Computed values

We ran ωB97M-V//ωB97X-D3(BJ) on gaseous Mo(CH3)2Cl2 (remark: the singlet is spin-contaminated, so the true gap may be twice this) and found that its energy of the singlet relative to the triplet is 38.7 kJ/mol. When the band of the O-H stretch of weakly hydrogen-bonded OH bonded to Si (the 2nd highest in wavenumber of 3 such; one mode per cell) at the reacting site after the step Zr-O-H* + HfCl4 → Zr-O-HfCl3* + HCl (earlier: ZrCl4 binds at O-H and loses Cl as HCl, then H2O replaces the grafted group's Cl with OH, releasing HCl (three times)) on low-cristobalite SiO2(101) (single-silanol coverage: 4.9 nm⁻²) (1.6 nm² cell) is calculated with GGA-PBEsol (remark: such values missed their lab check in r2SCAN+rVV10; the product may have lower forms), the harmonic wavenumber is 3536 cm-1. We ran r²SCAN-D4/SMD//B3LYP-D4 on the aqueous cleavage of the Ge-Si bond of Ge(OH)-Si at a corner of a ten-atom cage cut from silicon and capped with H, as on a (111) face, with Si elsewhere (a cluster model of SiGe) by F⁻ (3 further explicit waters, etchant at 1 mol/L, direct path with no adduct) (remark: this method missed its lab check; ωB97M-V's barriers for Ge and SiGe are far above those from measured etch rates) and found that its Gibbs energy barrier at 25 °C (largest rise from the reactants or any minimum reached first) is 130.1 kJ/mol and its log10 of the Eyring rate per bond in s⁻¹ (25 °C, 1 mol/L of etchant) is -10.0. We ran ωB97M-V/C-PCM//B3LYP-D4 on cleavage of Si-C in SiF3-CH2Cl(aq) under acid hydrolysis by H3O⁺, cluster model of an as-deposited or plasma-exposed low-k dielectric film (3 further explicit waters, etchant at 1 mol/L, associative path) (remark: this method missed its lab check; probably too high, as the hydronium must stay beside the bond) and found that its Gibbs energy barrier at 25 °C (largest rise from the reactants or any minimum reached first) is 194.4 kJ/mol and its log10 of the Eyring rate per bond in s⁻¹ (25 °C, 1 mol/L of etchant) is -21.3. We ran binary-encounter-Bethe (BEB) theory on G0W0 levels//ωB97X-D3(BJ) on gaseous Al(iPr)3 (name: triisopropylaluminium) (remark: not checked against measurements) and found that its total electron-impact ionization cross section at 70 eV is 31.0 Å², its total electron-impact ionization cross section at 100 eV is 29.7 Å², its total electron-impact ionization cross section at 200 eV is 23.0 Å², its total electron-impact ionization cross section at 500 eV is 13.2 Å² and its total electron-impact ionization cross section at 1000 eV is 7.94 Å². We ran RPBE//rev-vdW-DF2 on the surface reaction SiH4* → SiH3* + H* over Mo(110) in the presence of 1.7 adsorbed acac groups per nm² (1.75 nm² cell, acac: acetylacetonate) (remark: not checked against measurements; the layer rearranges into a higher form than its reference, and a lower one may exist; an adsorbed state may be short-lived; it may split as it lands; the search may have missed a lower arrangement of the layer) and found that its reaction energy (each species adsorbed separately) is -0.70 eV. We ran HSE06//r²SCAN+rVV10 on the removal of one surface atom as SiF2(g) on Si(111) terminated with 1 ML F (one per top Si atom) and carrying an extra 5.2 F/nm² (1.15 nm² cell) (remark: not checked against measurements; a rebuilt layer, which a real surface needn't reach; an upper bound) and found that its removal energy (at the easiest site found, with any ligands taken from the surface) is 1.95 eV. We ran HSE06 on N on O's site near the interface of amorphous HfO2 on amorphous InGaZn4O7 (0.8 Å into the amorphous InGaZn4O7 from interface 2, at a site bonded to 1 Hf + 1 In + 2 Zn) (remark: one site in one model; a metastable level; the glass itself may hold the carrier; includes a wider rearrangement of the stack; not converged with the cell's size; this method missed its lab check; includes rebonding) and found that its vertical level above valence band of amorphous InGaZn4O7 (charge +2 to +3) is 0.28 eV, its relaxation energy after the vertical transition (charge +2 to +3) is 1.80 eV and its mass-weighted displacement ΔQ between the charge states (+3/+2) is 20.0 amu^½ Å. We ran PW6B95-D3(BJ)//ωB97X-D3(BJ) on the gas-phase reaction BBr2OCH3 + CH3OH → BBr(OCH3)2 + HBr (remark: the same calculation in ωB97M-V missed its lab check on activation energies) and found that its activation enthalpy at 298 K (from separated reactants, singlet path) is 6.0 kJ/mol. When an ordered monolayer of the thiol C11H24S (R-SH → RS* + H*, R = undecyl, H* on a surface anion) on pristine (110) surface of rutile TiO2 (2.61 molecules per nm², 1 per cell) is calculated with rev-vdW-DF2 (remark: not checked against measurements; sensitive to the slab's thickness), the reaction energy per molecule (from the uncoated surface and the gas, negative if favourable) is -1.69 eV and the reaction energy per area (from the uncoated surface and the gas, negative if favourable) is -4.4 eV/nm². We ran harmonic transition-state theory on optB88-vdW//rev-vdW-DF2 on the reaction Al(N(CH3)2)3* → Al(N(CH3)2)2* + N(CH3)2* on Al/Sc-terminated Al3Sc(111) precovered with 2.5 (Cp) per nm² (2.03 nm² cell) (remark: the same calculation in rev-vdW-DF2 missed its lab check on clean surfaces' barriers; the surface itself rearranges; may be too fast, as any rise to the separated fragments isn't counted) and found that its log10 of the forward rate constant in s⁻¹ (200 °C) is 5.5, its log10 of the forward rate constant in s⁻¹ (300 °C) is 6.9, its log10 of the forward rate constant in s⁻¹ (400 °C) is 7.9 and its log10 of the reaction probability per collision from the gas (300 °C, if the layer doesn't block it) is -3.2. We ran ωB97M-V/SMD//B3LYP-D4 on the second intermediate in the aqueous cleavage of the Si-H bond of SiH(NH2)2-H (a cluster model of hydrogen-rich nitride or polysilazane) by water (3 further explicit waters, in pure water, associative path; at this point: adduct) and found that its Si-H Wiberg bond order (bond to the leaving group) is 0.85, its intrinsic atomic orbital charge on the central Si is 1.28 e, its intrinsic atomic orbital charge on the leaving H is -0.23 e and its Si-O Wiberg bond order (new bond) is 0.58. We ran B2GP-PLYP-D3(BJ)//ωB97X-D3(BJ) on the gas-phase ion-pair formation e⁻ + IrCp(vtms)(CO) → IrCp(vtms)⁻ (rearranged) + CO⁺ + e⁻ (vtms: vinyltrimethylsilane) (remark: not checked against measurements) and found that its thermochemical threshold energy at 0 K is 15.59 eV. We ran rev-vdW-DF2 on a bilayer of GaSe-type In2SeTe (Se-In-In-Te from the bottom) midway between AbbA BaaB and AbbA CbbC stacking (sites lettered from the bottom, anions in capitals) (remark: not checked against measurements) and found that its electrostatic potential step (vacuum above minus below) is 523.2 mV. When a C atom (in C2H6In; bonded to 3 H and In; one of 2 alike) of the adsorbed product of the step O-H* + InMe3 → O-InMe2* + CH4 on (OH + H)/Ge(100)-(2×1) (one pair per dimer, all OH on one side of the row) (coverage 0.78 per nm²) is calculated with HSE06 ΔSCF on r²SCAN+rVV10 geometries (remark: its lab check passed, but had no case like this; the product may have lower forms), the core-level C 1s binding energy (from the vacuum level of the adsorbate-free surface, calibrated to one measured line) is 288.44 eV. We ran r²SCAN on HSE06 geometries on Ni_Al in wurtzite aluminium nitride (P63mc, hexagonal) (charge +1, spin 1, about C3v symmetry, nucleus: N with 4 Al at 1.89 to 1.90 Å, 4.76 Å from the atom with the most spin, mean of 3 alike) (remark: may be spin-contaminated; in a test radical the isotropic part was over 25% off the all-electron value) and found that its isotropic ¹⁴N hyperfine coupling a is -0.25 MHz and its axial ¹⁴N hyperfine coupling b (A∥ = a + 2b) is -0.38 MHz. We ran LAK with a full core hole on r²SCAN geometries on the O atom (of those within 4 Å) whose 1s level changes most at an O vacancy (charge 0) in a-Ga-Zn-O (cation ratio Ga:Zn = 1:1) (remark: such values missed their lab check; a learned potential made the glass; some sites include a lasting rearrangement of the glass) and found that its scatter (1σ) of the centroid of the O K-edge absorption (over 32 sites) is 0.19 eV, its centroid of the O K-edge absorption (over 528 to 548 eV, with 1 eV broadening, calibrated to ZnO's measured peak, mean over the 10 sites where it's bonded to 2 Ga and 1 Zn) is 538.62 eV, its centroid of the O K-edge absorption (over 528 to 548 eV, with 1 eV broadening, calibrated to ZnO's measured peak, mean over the 6 sites where it's bonded to 2 Ga and 2 Zn) is 538.82 eV, its centroid of the O K-edge absorption (over 528 to 548 eV, with 1 eV broadening, calibrated to ZnO's measured peak, mean over the 4 sites where it's bonded to 3 Ga) is 538.76 eV, its centroid of the O K-edge absorption (over 528 to 548 eV, with 1 eV broadening, calibrated to ZnO's measured peak, mean over the 6 sites where it's bonded to 1 Ga and 2 Zn) is 538.65 eV and its centroid of the O K-edge absorption (over 528 to 548 eV, with 1 eV broadening, calibrated to ZnO's measured peak, mean over the 5 sites where it's bonded to 1 Ga and 3 Zn) is 538.57 eV. When gaseous ZrCp(OH) (name: (cyclopentadienyl)(hydroxo)zirconium) is calculated with G0W0@ωB97X-D3(BJ)//ωB97X-D3(BJ) (remark: not checked against measurements), the binding energy of occupied level 7 (counted from the highest, with levels of like energy grouped) is 13.8 eV, the binding energy of occupied level 8 (counted from the highest, with levels of like energy grouped) is 15.9 eV, the binding energy of occupied level 9 (counted from the highest, with levels of like energy grouped) is 17.6 eV, the binding energy of occupied level 10 (counted from the highest, with levels of like energy grouped) is 18.0 eV, the binding energy of occupied level 11 (counted from the highest, with levels of like energy grouped) is 22.5 eV and the binding energy of occupied level 12 (counted from the highest, with levels of like energy grouped) is 26.8 eV. We ran DD-PBE0 on HSE06 geometries on a nearest-neighbor As_N–Ca_Ga pair in wurtzite gallium mononitride (P63mc, hexagonal) (charge 0, spin 1/2, about C3v symmetry, nucleus: Ca with 4 N at 2.19 to 2.50 Å and 1 As at 2.63 Å, part of the defect, 2.63 Å from the atom with the most spin) and found that its quadrupole coupling eQVzz/h of ⁴³Ca is -6.83 MHz and its net spin on the atom (in its Voronoi cell) is 0.090 electrons. We ran r²SCAN on r²SCAN+rVV10 geometries on an O atom (bonded to C, and to Hf of the surface) of intact adsorbed CF3COOH on HfO2(-111) (monoclinic, fluorinated, F coverage 18.3 nm⁻²) (coverage 0.76 per nm²) (remark: the surface is metastable, as it has a lower form; a bond of the surface opens) and found that its Bader charge of O (ground state) is -1.23 e, its Bader charge of O (with the core hole, counting its charge) is -0.71 e and its adsorbate's gain of Bader electrons with the core hole (which overstates the charge transfer) is 0.14. We ran HSE06 on r²SCAN geometries on a Ga atom (bonded to 4 O; 3.48 Å from the defect) at interstitial H (charge -1; as H on metal; nearest metals Zn at 1.6 Å, Ga at 1.7 Å, Ga at 3.5 Å, In at 3.5 Å and In at 3.6 Å) in amorphous phase of In-Ga-Zn-O with 1:1:2 cation stoichiometry (remark: such values missed their lab check; a learned potential made the glass; usually not the lowest form at this charge) and found that its quadrupole coupling C_Q of ⁷¹Ga is 20.3 MHz. When a nearest-neighbor Fe_Ga–N_O pair in monoclinic gallium sesquioxide (charge +1, spin 5/2, on the Ga site with 6 O at a mean 2.00 Å and the O site with 3 Ga at a mean 1.87 Å, about Cs symmetry, nucleus: Ga with 4 O at 1.83 to 1.86 Å, 3.34 Å from the atom with the most spin, mean of 2 alike) is calculated with r²SCAN on HSE06 geometries (remark: the isotropic part lacks core polarization; in a test radical the isotropic part was over 25% off the all-electron value), the isotropic ⁶⁹Ga hyperfine coupling a is 8.02 MHz and the axial ⁶⁹Ga hyperfine coupling b (A∥ = a + 2b) is 0.85 MHz. We ran rev-vdW-DF2//r²SCAN+rVV10 on the etch step (*N)3SiF + HF(g) + HF(g) → (*N)2SiF2 + *NH + HF(g) (HF breaking the Si-N back bond, with a second HF as the proton's relay) on β-Si3N4(10-10) with 4.5 NH2 and 4.5 NH per nm² (1.32 nm² cell) (remark: not checked against measurements) and found that its co-adsorption energy of both molecules before reaction (negative if bound) is -0.96 eV, its reaction energy (from the separated reactants to the separated products) is -0.37 eV and its reaction energy (from the separated reactants to the separated products, at the best site found) is -0.61 eV. When O interstitial near the Si(001) interface with HfSiO4 (0.5 Å into the Si from interface 2, the lower (001) face of Si against HfSiO4, bonded to 3 Si at charge +2, bonded to 2 Si at charge -2) is calculated with r²SCAN (remark: one site in one model; its rebonding leaves an atom further out short of a bond; not converged with the cell's size; its depth differs with its charge; the same calculation in HSE06 missed its lab check), the effective correlation energy U (charge 0) is 5.92 eV. We ran RPBE//rev-vdW-DF2 on Si2Cl6 adsorbed at Co/Si-terminated CoSi(100) with 0.6 nm⁻² of pre-adsorbed iPr-dad (1.56 nm² cell, iPr-dad: 1,4-diisopropyl-1,4-diazabutadiene) (remark: the same calculation in rev-vdW-DF2 missed its lab check on clean surfaces; an adsorbed state may be short-lived) and found that its adsorption energy (negative if bound) is 0.41 eV. When Ruddlesden-Popper Sr4Ti3O10 with 2 Zr for Ti in 2 formula units (lowest arrangement found, stress-free, space group P21/c, the ideal Ruddlesden-Popper cell's axes a ≤ b, single domain at 0 K and fixed strain) is calculated with GGA-PBEsol (remark: the same calculation in r2SCAN+rVV10 missed its lab check; the Ruddlesden-Popper cell can't hold tilts that may lower it; seems to include a switch that may be irreversible), the permittivity between fields of ±1 MV/cm (along b) is 167, the polarization induced by 1 MV/cm (along b) is 14.73 μC/cm² and the energy density stored at 1 MV/cm (along b) is 6.51 J/cm³. When HfS2 under PtSSe (Se-Pt-S from the bottom), AbC BaC-stacked bilayer (sites lettered from the bottom, anions in capitals, strained to a common lattice) is calculated with HSE06-D3(BJ) on r²SCAN+rVV10 geometries (remark: not checked against measurements), the electrostatic potential step (vacuum above minus below) is -878.4 mV. When the reaction CH2NHC* → CHNHC* + H* on Co/Si-terminated CoSi2(110) is calculated with optB88-vdW//rev-vdW-DF2 (remark: the same calculation in rev-vdW-DF2 missed its lab check), the activation barrier from the adsorbed reactant is 0.63 eV. We ran r²SCAN on an In atom (bonded to 5 O; 3.12 Å from the defect) at an O vacancy holding one H (charge -1; as H on metal; the missing O was bonded to 2 In and 2 Zn; nearest metals In at 1.9 Å, Zn at 2.1 Å, Zn at 2.1 Å, In at 2.2 Å and Zn at 3.5 Å) in a-In-Zn-O (cation ratio In:Zn = 1:2) (remark: such values missed their lab check, which had only other elements; a learned potential made the glass; it may ionize in a larger cell; metals trap two of the electrons, and in HSE06 such forms are almost never as stable as charge +1) and found that its quadrupole coupling C_Q of ¹¹⁵In is 136 MHz and its field-gradient asymmetry η is 0.19. We ran r²SCAN on Pt (platinum) (Fm-3m, cubic) (in tension along [100], other stresses relaxed) (remark: a lower, probably false magnetic state was set aside; sensitive to the electronic smearing; past the first instability in r2SCAN) and found that its true tensile stress (at 37.5% tensile strain) is 28.0 GPa and its true tensile stress (at 40% tensile strain) is 27.6 GPa. When aqueous [Sn(C6H4O2)(OH)]⁻ (trigonal pyramidal, singlet, ligand bound by 2 phenolic O; ligand, in any protonation state: catecholate) is calculated with B3LYP-D4/C-PCM with 12 explicit outer waters, the mean bond length from Sn to the ligand's phenolic O is 2.180 Å, the mean bond length from Sn to hydroxide is 2.127 Å, the number of hydrogen bonds donated to the outer waters is 1 and the number of hydrogen bonds accepted from the outer waters is 5. We ran RPBE//r²SCAN+rVV10 on the reaction 1/2 Cl2(g) → Cl(surface) on Si0.5Ge0.5(100) with the buckled-dimer p(2×2) reconstruction, originally bare, with an adsorbed Cl density of 3.3 atoms nm⁻² (1.23 nm² cell) (remark: r2SCAN+rVV10 missed its lab check on metals; one random arrangement of the alloy) and found that its mean reaction energy (from zero up to this coverage) is -2.16 eV and its mean reaction energy (from 1.6 per nm² up to this coverage) is -2.22 eV.